Computed values

Within LDA, Mg2CdZnO4 [#156] is found to have a lowest zone-center optical phonon frequency (negative if imaginary) of 54.12 1/cm.
Within BLYP, TiGeO4 [#216] is found to have a lowest zone-center optical phonon frequency (negative if imaginary) of -78.98 1/cm.